First-principles data

reaction Mo(N(CH3)2)4* → Mo(N(CH3)2)3* + N(CH3)2* on Si-terminated tetragonal MoSi2(112) precovered with 4.8 I per nm², cell cross-section 1.65 nm^2 / harmonic transition-state theory on RPBE//rev-vdW-DF2 (remark: the surface itself rearranges; the layer rearranges into a higher form than its reference, and a lower one may exist; any barrier to entering the layer is left out; only an estimate, as no saddle converged; may be too fast, as any rise to the separated fragments isn't counted) / log10 of the reactive sticking probability at 300 °C, assuming no blocking by the layer -33.0
surface-fluorinated bixbyite In2O3(111) (3.4 F_br/nm²), Si atom (in C3H9Si; bonded to 3 C, and to F of the surface) of reacted SiMe3Cl (split into C3H9FSi (with F from the slab, with no bond to the surface) and Cl (on In)), adsorbed at an areal density of 0.56/nm² / HSE06 ΔSCF on r²SCAN+rVV10 geometries (remark: not checked against measurements; other products may be lower) / Si 2p3/2 XPS chemical shift vs. Si bonded to 3 C and one Cl in gas-phase TMCS 0.29 eV
melt-quenched amorphous InGaZnO4 (quench rate 3 K/ps), In atom (bonded to 5 O at 2.05 to 2.37 Å), quenched structure 6, no defects / LAK on r²SCAN geometries (remark: such values missed their lab check, which had only other elements; a learned potential made the glass) / ¹¹⁵In NMR quadrupolar coupling parameter C_Q -257 MHz
rhombohedral BaTiO3, substitutional Mg on the Ti site / DFT (r2SCAN) / number of unpaired electrons in the 0 charge state 0.0 / number of unpaired electrons in the -1 charge state 1 / number of unpaired electrons in the -2 charge state 0.0